Computed values

Q: What does DSH give for InAl2BN4 (space group P-42m)?
A: The calculated widest band gap in the vicinity of the Fermi level is 3.790 eV and the calculated occupied-unoccupied gap is 3.790 eV.

Q: What does r2SCAN+D3(BJ)-ATM give for a neutral vacant calcium site (site 1 of 2) in Ca2ZrSnN4 (space group P2/m, No. 10) (32-atom cell) (remark: doubtful: the moment doesn't fit the electron count, so bands are partly filled on this k-mesh)?
A: The calculated widest band gap in the vicinity of the Fermi level is 1.622 eV and the calculated occupied-unoccupied gap is 0.000 eV.

Task: estimate the HSE06 hybrid DFT result for Pb substituting for Ga in Sr3Ga3Ge2TaO14 (space group P321) (1 in 6).
Answer: calculated widest band gap in the vicinity of the Fermi level 2.217 eV, calculated occupied-unoccupied gap 1.101 eV, total spin moment per cell 1 μB and maximum local spin moment 0.189 μB

Q: What does AM05 give for InGa2Al5P8 (space group Pm, No. 6)?
A: The calculated widest band gap in the vicinity of the Fermi level is 1.516 eV and the calculated occupied-unoccupied gap is 1.516 eV.

Task: estimate the DFT (PBEsol) result for Cd2Zn5Te7 (space group P1, No. 1).
Answer: calculated widest band gap in the vicinity of the Fermi level 0.976 eV and calculated occupied-unoccupied gap 0.976 eV

Task: estimate the HSE06 hybrid DFT result for In3AlAs2Sb2 (space group Amm2).
Answer: calculated widest band gap in the vicinity of the Fermi level 0.425 eV and calculated occupied-unoccupied gap 0.425 eV

Q: What does r2SCAN meta-GGA give for Rb13Ba2Au5Br10 (space group I4, No. 79) (far pair)?
A: The calculated widest band gap in the vicinity of the Fermi level is 3.005 eV and the calculated occupied-unoccupied gap is 0.000 eV.

Q: What does DFT (PBEsol) give for Cd2HgZnS4 (space group P-4m2, No. 115)?
A: The calculated widest band gap in the vicinity of the Fermi level is 0.661 eV and the calculated occupied-unoccupied gap is 0.661 eV.